P42/nmc tetragonal Hf0.5Zr0.5O2 containing 3.12% lutetium and 3.12% tantalum on the metal sites, fully relaxed Hf15Zr15LuTaO64 supercell, one special quasi-random structure
functional: r2SCAN+rVV10
average Bader charge per Lu atom: 2.23 e
average Bader charge per Hf atom: 2.74 e
average Bader charge per Zr atom: 2.70 e
average Bader charge per Ta atom: 3.01 e
average Bader charge per O atom: -1.36 e

tetragonal (P42/nmc) Hf0.5Zr0.5O2 with Lu on 6.25% of the cation sites and compensating vacancies on 1.56% of the O sites, clamped to the polar phase's (001) plane at 0% biaxial strain, in its own lowest orientation, one quasi-random Hf15Zr15Lu2O63 cell
functional: r2SCAN+rVV10
remark: the tetragonal cell is distorted, and is tetragonal only on average
average Bader charge per Lu atom: 2.24 e
average Bader charge per Hf atom: 2.73 e
average Bader charge per Zr atom: 2.69 e
average Bader charge per O atom: -1.36 e

polar orthorhombic (Pca21) ZrO2 with Lu on 6.25% of the cation sites and compensating vacancies on 1.56% of the O sites, (001) film at -2% biaxial strain, one quasi-random Zr30Lu2O63 cell
functional: r2SCAN+rVV10
average Bader charge per Lu atom: 2.20 e
average Bader charge per Zr atom: 2.68 e
average Bader charge per O atom: -1.35 e

HfO2 with the monoclinic P21/c structure and dual cation substitution by Lu (12.5%) and Ta (12.5%), fully relaxed Hf24Lu4Ta4O64 supercell, one special quasi-random structure
functional: r2SCAN+rVV10
average Bader charge per Lu atom: 2.21 e
average Bader charge per Hf atom: 2.72 e
average Bader charge per Ta atom: 3.04 e
average Bader charge per O atom: -1.35 e

HfO2:Lu (Pca2₁, 6.25% cation-site substitution, 1.56% of O sites vacant for charge balance), (001) epitaxial film, 0% biaxial strain, alloy modeled by one Hf30Lu2O63 SQS
functional: r2SCAN+rVV10
average Bader charge per Lu atom: 2.21 e
average Bader charge per Hf atom: 2.73 e
average Bader charge per O atom: -1.37 e

non-polar orthorhombic (Pbcn) HfO2 with Lu on 6.25% of the cation sites and Nb on 6.25% of the cation sites, stress-free, one quasi-random Hf28Lu2Nb2O64 cell
functional: r2SCAN+rVV10
average Bader charge per Lu atom: 2.23 e
average Bader charge per Hf atom: 2.74 e
average Bader charge per Nb atom: 2.90 e
average Bader charge per O atom: -1.36 e

P42/nmc tetragonal ZrO2 containing 12.5% lutetium and 12.5% niobium on the metal sites, fully relaxed Zr24Lu4Nb4O64 supercell, one special quasi-random structure
functional: r2SCAN+rVV10
average Bader charge per Lu atom: 2.24 e
average Bader charge per Zr atom: 2.70 e
average Bader charge per Nb atom: 2.83 e
average Bader charge per O atom: -1.33 e